| compound | theory | remark | harmonic specific heat at 500 K [J/(g K)] | harmonic specific heat at 600 K [J/(g K)] |
|---|---|---|---|---|
| amorphous Si₄₆B₃₃H₂₁ (ρ = 2.183 g/cm³) | r2SCAN+rVV10 | a learned potential made the glass | 1.14 | 1.21 |